First-principles data

formula & space group & system & method & remark & minimum Griffith mode-I fracture toughness over crack-front directions [MPa m^0.5] & ideally brittle (Griffith) mode I toughness, maximised over crack front orientation [MPa m^0.5] \\
\hline
cubic BaZrO$_3$ & Pm-3m & decohesion between adjacent (100) planes, Pm-3m perovskite structure & r²SCAN & this method missed its lab check; may depend on the slab's thickness; leaves out plastic flow and lattice trapping & 0.79 & 0.80 \\
cubic Ru & Fm-3m & decohesion between adjacent (311) planes & r²SCAN & this method missed its lab check; r2SCAN probably overstates the clean faces' magnetism; leaves out plastic flow and lattice trapping & 1.79 & 1.84 \\